non-crystalline In–Ga–Zn oxide with [In]:[Ga]:[Zn] = 2:1:3, O atom (neighbours Zn at 1.98 Å (which has 4 O), Ga at 2.05 Å (4 O), In at 2.12 Å (6 O), Zn at 2.13 Å (5 O); 2.41 Å from the defect) at interstitial H (charge -1; as H on metal; nearest metals Ga at 1.6 Å, In at 1.9 Å, Zn at 2.7 Å, Zn at 3.0 Å and Ga at 3.2 Å) / r2SCAN ΔSCF (remark: not checked against measurements; a learned potential made the glass; usually not the lowest form at this charge; without the cell's charged background, about 0.2 eV higher per unit of positive charge) / core-level O 1s binding-energy shift (relative to its element's mean in the defect-free film): -0.78 eV
an O vacancy with added 2 H near the interface of amorphous Al2O3 on amorphous SiO2, 2.6 Å into the amorphous Al2O3 from interface 1 / TASK (remark: one site in one model; a metastable level in HSE06; the passivant doesn't stay bonded at the defect; includes a wider rearrangement of the stack; the same calculation in HSE06 missed its lab check) / transition level above valence band of amorphous Al2O3 (+2/+1): 4.34 eV
Ga-substituted polar orthorhombic ZrO2 with Ga on 6.25% of cation sites and 1.56% of the O sites vacant to compensate it, (001) film at 0% biaxial strain, one quasi-random Zr30Ga2O63 cell, uniform polarization reversal with the polar and spacer layers swapping roles / r2SCAN+rVV10 (remark: this method missed its lab check; real films switch at far lower fields) / intrinsic coercive field from the path's steepest slope (forward): 5.0 MV/cm / intrinsic coercive field from the path's steepest slope (backward): 3.0 MV/cm
interstitial H near SiO2 on polar Al0.25Ga0.75N faces, 3.4 Å into the Al0.25Ga0.75N from interface 1, the metal face, (0001), of Al0.25Ga0.75N against SiO2, bonded to 1 N at charge +1, bonded to 2 Al + 1 Ga at charge -1 / TASK (remark: one site in one model; a metastable level in HSE06; the H stays a proton, with its electrons on the stack's own atoms; its depth differs with its charge; the same calculation in HSE06 missed its lab check) / transition level above valence band of Al0.25Ga0.75N (+1/0): 3.23 eV / transition level above valence band of Al0.25Ga0.75N (0/-1): 1.47 eV
Ta (P4_2/mnm, No. 136), H trapped at a vacancy, the lowest of the inequivalent Ta sites, H next to 4 Ta, including the vacancy's formation, H taken from H2 gas / PBEsol on rescaled r2SCAN geometries (remark: not checked against measurements) / solution energy (without zero-point energy): 2.12 eV / solution energy (with zero-point energy from r2SCAN): 2.16 eV
an antiparallel bilayer of CdI2 in AbC AcB stacking, sites lettered from the bottom, anions in capitals / LDA (remark: not checked against measurements) / valence band maximum relative to the vacuum above: -6.279 eV / conduction band minimum relative to the vacuum above: -4.115 eV
Co diffusion along the Σ3 (112)[1-10] symmetric tilt grain boundary in fcc Cu / RPBE (remark: the same calculation in r2SCAN missed its lab check) / energy of the substitutional Co above the most stable state of Co there: 0.00 eV
4H-SiC (P63mc), P on Si's site next to Ti on Si's site, 4H polytype, charge 0, spin 1/2, on the quasi-cubic site of Si and the quasi-cubic site of Si, about C1 symmetry / DD-PBE0 on HSE06 geometries / net spin on all the C atoms: 0.10 electrons / net spin on all the P atoms: 0.02 electrons / net spin on all the Si atoms: 0.13 electrons / net spin on all the Ti atoms: 0.76 electrons
amorphous In-Zn-O with In:Zn = 5:1, O atom (bonded to 4 In at 2.07 to 2.37 Å), defect-free, quenched sample 4 / LAK on r2SCAN geometries (remark: such values missed their lab check; a learned potential made the glass) / quadrupole coupling C_Q of ¹⁷O: 2.13 MHz
isolated Mo adatom on Al(111) with 25% Ru in the top layer / transition-state theory on PBEsol with r2SCAN+rVV10's prefactor (remark: not checked against measurements; a lower route may have been missed; a lower site may have been missed; the adatom is metastable, as it's lower once it enters or rearranges the surface; the adatom is partly embedded, or the surface buckles under it; functionals disagree on its spin; the added element's arrangement is assumed; the prefactor is assumed, and may be tenfold off) / rate per path of exchange with a surface atom (25 °C): 7.9e+09 s⁻¹ / rate per path of exchange with a surface atom (100 °C): 3.2e+10 s⁻¹ / rate per path of exchange with a surface atom (250 °C): 1.6e+11 s⁻¹ / rate per path of exchange with a surface atom (400 °C): 3.8e+11 s⁻¹
non-crystalline In–Ga–Zn oxide with [In]:[Ga]:[Zn] = 3:1:1, In atom (bonded to 5 O; 3.76 Å from the defect) at an O vacancy (charge +2; the missing O was bonded to 2 In and 1 Ga; nearest metals Ga at 2.1 Å, In at 2.2 Å, In at 2.3 Å, In at 3.2 Å and Zn at 3.3 Å) / r2SCAN (remark: not checked against measurements; a learned potential made the glass; includes a lasting rearrangement of the glass; without the cell's charged background, about 0.2 eV higher per unit of positive charge; with the core hole its sign may differ) / initial-state In 1s binding-energy shift (relative to its element's mean in the defect-free film): -0.28 eV / initial-state In 1s binding-energy shift (relative to the same atom without the defect): -0.06 eV
HfO2 (Pca2_1, No. 29), defect pair of hydrogen in an interstitial position and substitutional nitrogen on the oxygen site, charge -1, spin 1/2, on the O site with 3 Hf at a mean 2.10 Å, about C1 symmetry, nucleus: O with 3 Hf at 2.02 to 2.18 Å, 3.59 Å from the atom with the most spin / r2SCAN on HSE06 geometries (remark: this charge is never the stable one; the electron may be partly the host's own) / quadrupole coupling eQVzz/h of ¹⁷O: 1.67 MHz / net spin on the atom (in its Voronoi cell): 0.068 electrons
SiClN(C(CH3)(NCH(CH3)2))(CH(CH3)2) adsorbed on Ni/Si-terminated NiSi(010) (axes b < a < c) / rev-vdW-DF2 / shortest bond from adsorbate C to surface Si: 1.99 Å / shortest bond from adsorbate N to surface Si: 1.77 Å / shortest bond from adsorbate Si to surface Ni: 2.33 Å / shortest bond from adsorbate Si to surface Si: 2.36 Å / longest C-C bond length within the adsorbate: 1.54 Å / longest C-N bond length within the adsorbate: 1.49 Å
α-cristobalite SiO2(101) with 4.9 single silanols per nm², band of the bend of OH bonded to Hf and Si (one mode per cell) at the reacting site after the step O-H* + HfI4 → O-HfI3* + HI, 1.6 nm² cell / HSE06-D3(BJ) (remark: such values missed their lab check in r2SCAN+rVV10; the product may have lower forms) / harmonic wavenumber: 1146 cm-1
CoCp2 adsorbed on GaN(0001), with NH2 on three in four of the top Ga atoms and NH3 on the rest, coverage 0.95 per nm², intact / ωB97M-V//r2SCAN+rVV10 (remark: not checked against measurements; the slab has an unscreened polarization field) / adsorption energy (negative if bound): -0.56 eV
Ni2Al3 (P-3m1, No. 164), dissolved Cr, rich limits set by the pure elements or spontaneous vacancies, ignoring other compounds / PBEsol on r2SCAN geometries (remark: the same calculation in r2SCAN missed its lab check; this route is in doubt) / equilibrium activation energy of diffusion by Ni vacancies, from its most stable site (Ni-rich): 5.57 eV / equilibrium activation energy of diffusion by Al vacancies, from its most stable site (Ni-rich): 2.67 eV / equilibrium activation energy of diffusion by Ni vacancies, from its most stable site (Al-rich): 2.50 eV / equilibrium activation energy of diffusion by Al vacancies, from its most stable site (Al-rich): 4.78 eV